[r2SCAN+D3(BJ)] VTe3 in Cmcm, at 1 GPa: cell length a = 3.515 Å, b-axis lattice constant = 13.00 Å, length of lattice vector c = 8.415 Å, ρ = 7.492 g/cm^3, ⟨dNN⟩ = 2.723 Å
[PET-OMat-S (machine-learned potential)] PdNi3Au3In3 in P3m1 (remark: without LO-TO splitting): top zone-centre optical mode = 216 cm^-1
[PET-OMat-S (machine-learned potential)] Mn2PtCu8 in C2/m (remark: not the ground state): VRH shear modulus G = 48.73 GPa, isotropic Young's modulus in the Voigt–Reuss–Hill (VRH) scheme = 130.5 GPa, Hill-averaged Poisson ratio = 0.339, polycrystalline P-wave velocity = 4.536 km s⁻¹, polycrystalline transverse sound velocity = 2.241 km s⁻¹, elastic-constant Debye temperature TD = 321.4 K
[DFT-r2SCAN] Ag3In4 in C2/m: formation energy from the elements = -0.01 eV/atom